Simulation summary

According to RPBE//rev-vdW-DF2, SiH2I2* → SiHI2* + H* over Si-terminated TaSi2(10-12) in the presence of 7.9 CH3 per nm² (surface cell area 1.53 nm²) (remark: the surface itself rearranges; an adsorbed state may be short-lived; it may split as it lands; the layer has a lower arrangement that the search missed; the saddle is mainly another motion than the bond's breaking; the reactant is unbound in this method, so this means little) has an activation energy (Ea) relative to the adsorbed reactant state of 1.45 eV.
According to rev-vdW-DF2, the band of the rock of CH3 bonded to N (the highest in wavenumber of 4 such; one mode per cell) at the reacting site after the step SiMe3(NMe2) → SiMe3* + NMe2* on uncovered (111) face of gold (cell area 1.2 nm²) (remark: not checked against measurements; the real surface's full reconstruction is left out; the product may have lower forms) has an IR intensity per cell with the field normal to the surface of 0.1 km/mol.
At the DD-r2SCAN level, Ca on Ga's site next to Mn on Ga's site in wurtzite GaN (P63mc) (net spin 2 μB at charge +1 and 3 μB at charge 0) (remark: such barriers missed their lab check, and real ones can be far lower) shows a Marcus-theory energy barrier to electron capture, initial charge +1 of 1.43 eV, a classical barrier to hole trapping by the defect in charge state 0, from configuration-coordinate curves of 0.08 eV and a Marcus barrier height for hole trapping at the defect with charge 0 of 0.03 eV.
According to RPBE on r2SCAN geometries, Ru migration by the vacancy mechanism in NiSi2 (Fm-3m) (on Ni's site, paired with a vacancy of Ni) (remark: not checked against measurements) has an impurity–vacancy binding energy (positive if attractive) of 0.02 eV.
According to r2SCAN+rVV10, layered hexagonal (held flat) AlN with Ca on 2.08% of the cation sites and O on 2.08% of the anion sites (stress-free, one quasi-random Al47CaN47O cell) (remark: not checked against measurements) has an a lattice parameter of 3.299 Å and a lattice constant c of 4.162 Å.
According to HSE06, Mg on Al's site next to interstitial H in theta-Al2O3 (C2/m) (charge +1, spin 1/2, on the Al site with 6 O at a mean 1.93 Å, about C1 symmetry, nucleus: O with 3 Al at 1.77 to 1.87 Å, 2.63 Å from the atom with the most spin) (remark: HSE06, which gave the structure, may spread the hole too far) has a spin-up minus spin-down p occupation in the atom's PAW sphere of 0.050 electrons.
At the r²SCAN level, an O atom (bonded to 3 In and 1 Zn; 3.32 Å from the defect) at an O vacancy with one H 2.5 Å away (charge -1; as H on metal; the missing O was bonded to 2 In, 1 Ga and 1 Zn; the metals nearest to the vacant site are In at 1.8 Å, In at 1.9 Å, In at 2.7 Å, In at 3.3 Å and Ga at 3.6 Å) in amorphous 5:1:3 indium-gallium-zinc oxide (remark: not checked against measurements; a learned potential made the glass; it may ionize in a larger cell; metals trap two of the electrons, and in HSE06 such forms are almost never as stable as charge +1; without the cell's charged background, about 0.2 eV higher per unit of positive charge; with the core hole its sign may differ) shows an initial-state O 1s core-level binding energy shift relative to the O average in the defect-free film of -0.02 eV and an initial-state O 1s core-level binding energy shift relative to the same atom in the defect-free structure of -0.11 eV.
At the r2SCAN-D4//ωB97X-D3(BJ) level, gaseous GaCl2(hfac) (name: dichloro(hexafluoroacetylacetonato)gallium) (remark: not checked against measurements) shows a vertical ionization potential of 10.32 eV, a first adiabatic ionization energy of 10.07 eV, an EA_v of 2.17 eV, an EA_ad of 2.84 eV and a first VDE of the corresponding monoanion of 3.26 eV.
According to ωB97M-V/SMD//B3LYP-D4, the first transition state in the aqueous cleavage of the B-N bond of B(NH2)2-NHB(NH2)2 (a cluster model of boron nitride) by water (helped by H3PO4) (3 further explicit waters, etchant at 1 mol/L, associative path; at this point: B-O forms and H transfer) has a Wiberg bond index of the B–N bond to the leaving group of 0.94, an IAO charge on the central B atom of 0.78 e, an IAO charge q(N) of the leaving atom of -0.83 e and a WBI(B–O, forming) of 0.29.
At the LAK on r2SCAN geometries level, an O atom (bonded to 2 Ga and 1 Zn; 3.48 Å from the defect) at interstitial H (charge -1; as a hydroxyl; nearest metals Zn at 2.2 Å, Zn at 2.5 Å, Ga at 2.5 Å, Ga at 2.7 Å and Ga at 2.7 Å) in amorphous Ga-Zn oxide (Ga:Zn = 2:1) (remark: such values missed their lab check; a learned potential made the glass; the structure isn't a minimum in HSE06; metals trap two of the electrons; includes a lasting rearrangement of the glass) shows a ¹⁷O quadrupolar coupling constant C_Q of 4.83 MHz.
According to HSE06 on r2SCAN geometries, an O atom (bonded to 2 In and 1 Ga; 3.15 Å from the defect) at an O vacancy (charge 0; the missing O was bonded to 3 Ga; nearest metals Ga at 1.5 Å, Ga at 1.8 Å, Ga at 2.4 Å, Ga at 2.9 Å and In at 3.6 Å) in amorphous In-Ga oxide (In:Ga = 1:5) (remark: such values missed their lab check; a learned potential made the glass) has a ¹⁷O quadrupolar coupling constant C_Q of 4.80 MHz.
According to RPBE ΔSCF on r2SCAN+rVV10 geometries, a Cl atom (in Cl4Ta; bonded to Ta, and to Mo of the surface) of reacted TaCl5 (split into Cl4Ta (on Mo and O) and Cl (on Mo)) on (110) surface of molybdenum with a 2×1 superstructure of oxygen in threefold hollows at half-monolayer coverage (surface concentration Γ = 0.89 nm⁻²) (remark: not checked against measurements; other products may be lower) has a ΔEB(Cl 2p3/2) + Φ(adsorbate-free surface), relative to the average over 5 Cl bonded to Ta in gaseous TaCl5 of -1.98 eV.